Relaxed structures from a DFT study of the aqueous oxidation of the Ge-H bond of GeH2(SiH3)-H (a cluster model of SiGe) by ClO⁻; 3 further explicit waters, one-step oxidation

They can include metastable forms and fragments. Learned potentials proposed many of the starting structures.

The reactants' complex (1 Cl, 1 Ge, 12 H, 4 O and 1 Si atoms, charge -1, singlet), relaxed in B3LYP-D4 in a continuum of water:
19
pbc="F F F"
Si -0.548 -1.6 -1.091
Ge 0.995 -2.427 0.533
H 1.461 -1.312 1.492
O -0.451 2.042 0.305
Cl -0.424 3.644 0.885
O -1.033 0.47 2.378
O 2.086 1.342 -0.116
O -1.761 2.083 -2.012
H -1.753 -1.038 -0.433
H -0.974 -2.714 -1.98
H 0.082 -0.548 -1.928
H 0.345 -3.541 1.38
H 2.244 -3.015 -0.156
H -0.812 1.057 1.599
H -0.293 -0.153 2.427
H 1.133 1.601 0.048
H 2.212 0.54 0.413
H -1.25 1.509 -2.601
H -1.262 2.059 -1.144

The products' complex (1 Cl, 1 Ge, 12 H, 4 O and 1 Si atoms, charge -1, singlet), relaxed in B3LYP-D4 in a continuum of water:
19
pbc="F F F"
Si 1.378 0.056 -3.006
Ge 0.864 -1.471 -1.243
H -0.149 -0.852 0.86
O 0.064 -0.397 0.006
Cl -1.613 1.669 3.136
O -2.283 1.101 0.033
O 0.994 1.912 1.25
O -0.628 -1.245 2.512
H 2.044 -0.663 -4.122
H 2.283 1.116 -2.494
H 0.125 0.679 -3.503
H 2.097 -2.113 -0.573
H -0.152 -2.569 -1.624
H -1.475 0.561 -0.124
H -2.197 1.346 0.978
H 0.778 1.113 0.718
H 0.25 1.953 1.887
H -0.982 -0.362 2.78
H -1.397 -1.836 2.529
